Calculated properties

When the reaction Cu(hfac)(vtms)(g) + 5/2 H2(g) + 4 O2(g) → Cu(s) + vtms(g) + 5 CO2(g) + 6 HF(g) (hfac: hexafluoroacetylacetonate, vtms: vinyltrimethylsilane, SiC5H12) is calculated with ωB97M-V with measured sublimation enthalpies (remark: this method missed its lab check), the heat of reaction at 298 K (ΔH) is -19.96 eV.
When the reaction Ru(dmpd)2(g) + CH3OH(g) → Ru(s) + 2 Hdmpd(g) + HCHO(g) (Hdmpd: 2,4-dimethyl-1,3-pentadiene, dmpd: 2,4-dimethylpentadienyl) is calculated with CCSD(T) with measured sublimation enthalpies, the heat of reaction at 298 K (ΔH) is 0.02 eV.
We ran CCSD(T) with measured sublimation enthalpies and rev-vdW-DF2's formation energy of the solid on the conversion of 10 TiF4 and 12 SiHCl3 gas molecules into one formula unit of solid TiSi2 plus 9 TiCl4, 10 SiF4 and 6 H2 in the gas phase and found that its heat of reaction at 298 K (ΔH) is -15.67 eV.
We ran CCSD(T) with measured sublimation enthalpies on the reaction Ti(N(CH3)2)4(g) → Ti(s) + 4 HCN(g) + 2 H2(g) + 4 CH4(g) and found that its heat of reaction at 298 K (ΔH) is 4.97 eV.
We ran ωB97M(2) with measured sublimation enthalpies on the reaction Rh(hfac)(CO)2(g) + NH3(g) → Rh(s) + 2 CF3CHO(g) + HCN(g) + 2 CO(g) + 1/2 H2(g) (hfac: hexafluoroacetylacetonate) (remark: the same calculation in ωB97M-V missed its lab check) and found that its heat of reaction at 298 K (ΔH) is 3.11 eV.
We ran ωB97M(2) with measured sublimation enthalpies on the reaction MoI4(g) + 4 BH3(g) → Mo(s) + 4 BH2I(g) + 2 H2(g) (remark: the same calculation in ωB97M-V missed its lab check) and found that its heat of reaction at 298 K (ΔH) is -2.15 eV.
We ran CCSD(T) with measured sublimation enthalpies on the net reaction W(CH3)6(gas) + 3 CH3OH(gas) → W(solid) + 3 HCHO(gas) + 6 CH4(gas) and found that its heat of reaction at 298 K (ΔH) is -4.50 eV.
We ran ωB97M-V with measured sublimation enthalpies and rev-vdW-DF2's formation energy of the solid on the reaction Ti(CH3)2Cp2(g) + 6 Al(CH3)2Cl(g) + 13/2 H2(g) → Al3Ti(s) + 3 Al(CH3)Cl2(g) + 2 CpH(g) + 11 CH4(g) (remark: this method missed its lab check) and found that its heat of reaction at 298 K (ΔH) is -5.86 eV.
We ran CCSD(T) with measured sublimation enthalpies and rev-vdW-DF2's formation energy of the solid on the reaction Ni(CH2CHCH2)Cp(g) + AlI3(g) → NiAl(s) + CpH(g) + 1/2 CH2CHCHCH2(g) + 1/2 C2H2(g) + 3/2 I2(g) and found that its heat of reaction at 298 K (ΔH) is 2.92 eV.
We ran ωB97M-V with measured sublimation enthalpies and rev-vdW-DF2's formation energy of the solid on the reaction 5 Ti(CH3CH(CH3)O)4(g) + 3 SiH4(g) → Ti5Si3(s) + 20 CH3C(CH3)O(g) + 16 H2(g) (remark: this method missed its lab check) and found that its heat of reaction at 298 K (ΔH) is 23.36 eV.
We ran ωB97M(2) with measured sublimation enthalpies on the reaction Ir(EtCp)(chd)(g) + 7 NH3(g) → Ir(s) + C6H6(g) + 7 HCN(g) + 25/2 H2(g) (chd: 1,3-cyclohexadiene) (remark: the same calculation in ωB97M-V missed its lab check) and found that its heat of reaction at 298 K (ΔH) is 12.90 eV.
We ran ωB97M(2) with measured sublimation enthalpies and rev-vdW-DF2's formation energy of the solid on the reaction Co(CH2CHCH2)(CO)3(g) + 2 SiH3N(CH3)2(g) → CoSi2(s) + 5/2 C2H2(g) + 2 HCN(g) + 3 CO(g) + 8 H2(g) (remark: the same calculation in ωB97M-V missed its lab check) and found that its heat of reaction at 298 K (ΔH) is 11.43 eV.
When the reaction Ni(acac)2(g) + 6 NH3(g) → Ni(s) + 6 HCN(g) + 4 CO(g) + 13 H2(g) (acac: acetylacetonate) is calculated with CCSD(T) with measured sublimation enthalpies, the heat of reaction at 298 K (ΔH) is 14.11 eV.
We ran ωB97M-V with measured sublimation enthalpies and rev-vdW-DF2's formation energy of the solid on the reaction Ti(N(CH3)2)3Cp(g) + [AlI3]2(g) + 3 H2(g) → TiAl(s) + AlCp(g) + 3/2 HN(CH3)2(g) + 3/2 CH3NCH2(g) + 6 HI(g) (remark: this method missed its lab check) and found that its heat of reaction at 298 K (ΔH) is 9.60 eV.
When the reaction Ni(Me-amd)2(g) + Si2H6(g) → NiSi2(s) + 2 HMe-amd(g) + 2 H2(g) (HMe-amd: N,N'-dimethylacetamidine, Me-amd: N,N'-dimethylacetamidinate) is calculated with ωB97M(2) with measured sublimation enthalpies and rev-vdW-DF2's formation energy of the solid (remark: the same calculation in ωB97M-V missed its lab check), the heat of reaction at 298 K (ΔH) is -2.20 eV.
We ran ωB97M(2) with measured sublimation enthalpies on the reaction CoCp2(g) + 20 H2O(g) → Co(s) + 10 CO2(g) + 25 H2(g) (remark: the same calculation in ωB97M-V missed its lab check) and found that its heat of reaction at 298 K (ΔH) is 7.30 eV.
When the reaction Ru(tmm)(CO)3(g) + 6 AlH3(N(CH3)3)(g) → RuAl6(s) + 6 N(CH3)3(g) + 4/3 CH3CHCH2(g) + 3 CO(g) + 8 H2(g) (tmm: trimethylenemethane) is calculated with CCSD(T) with measured sublimation enthalpies and rev-vdW-DF2's formation energy of the solid, the heat of reaction at 298 K (ΔH) is -0.65 eV.
When the reaction Co(iPr-amd)2(g) + 2 SiHCl3(g) → CoSi(s) + 2 CH3CH(CH3)NC(CH3)NC(CH3)CH3(g) + SiCl4(g) + H2(g) + 2 HCl(g) (iPr-amd: N,N'-diisopropylacetamidinate) is calculated with ωB97M(2) with measured sublimation enthalpies and rev-vdW-DF2's formation energy of the solid (remark: the same calculation in ωB97M-V missed its lab check), the heat of reaction at 298 K (ΔH) is 1.46 eV.